Within a calculation of effective masses (r2SCAN on HSE06's structure, without spin-orbit coupling), I<sub>2</sub>Sr in P4<sub>2</sub>/mnm is found to have a VB1–VB2 splitting at the VBM of 0.25 eV.